## hexagonal SrNi2Cu3 in P6/mmm
r²SCAN results
volume per atom: 14.8 A^3/atom